Calculated properties

At the r2SCAN+rVV10 level, AlMe2Cl on the (110) face of bare Nb (not dissociated, surface concentration 0.81E14 cm-2) (remark: at best metastable, as a reacted form is lower in r2SCAN+rVV10) shows a shortest bond from adsorbate Al to surface Nb of 2.79 Å, a shortest bond from adsorbate C to surface Nb of 2.54 Å, a shortest bond from adsorbate Cl to surface Nb of 2.50 Å, a shortest bond from adsorbate H to surface Nb of 2.19 Å, a largest change in Al-Cl bond length on adsorption of 0.249 Å and a largest change in Al-C bond length on adsorption of 0.110 Å.